Computed values

Calculations on the (111) surface plane of Si-I (18.9 Å film, hydrogen-capped) with PBEsol yield an E$_{vac}$ − E$_{VBM}$ of 4.69 eV.
With PBEsol, we obtain for the (11$\bar{2}$0) surface plane of InGaAlSb$_3$ in P3m1, No. 156 (4.4 Å film) an E$_{vac}$ − E$_{VBM}$ of 4.95 eV.